Crystal; Functional; Remark; Result
gas-phase ligand exchange MoHCp(CO)3 + SiH2Cl2 → MoCpCl(CO)3 + SiH3Cl; PBE0-D3(BJ)//ωB97X-D3(BJ); "not checked against measurements; part of the path wasn't followed, so the barrier may be higher"; enthalpy of activation at 298 K (singlet pathway, from separated reactants) 152.9 kJ mol⁻¹
gas-phase reaction Ti(NH2)Cl3 + NH3 → Ti(NH2)2Cl2 + HCl; PBE0-D3(BJ)//ωB97X-D3(BJ); "the same calculation in ωB97M-V missed its lab check on activation energies; the saddle lies below the separated products"; enthalpy of activation at 298 K (singlet pathway, from separated reactants) 48.3 kJ mol⁻¹
the gas-phase protolysis TaH3Cp2 + PH3 → TaH2(PH2)Cp2 + H2; ωB97M-V//ωB97X-D3(BJ); this method missed its lab check on activation energies; enthalpy of activation at 298 K (singlet pathway, from separated reactants) 174.6 kJ mol⁻¹
gas-phase reaction WCl4F + HF → WCl3F2 + HCl; PBE0-D3(BJ)//ωB97X-D3(BJ); "the same calculation in ωB97M-V missed its lab check on activation energies; strong spin-orbit coupling is left out"; activation enthalpy at 298 K relative to the separated reactants on the doublet surface -1.2 kJ mol⁻¹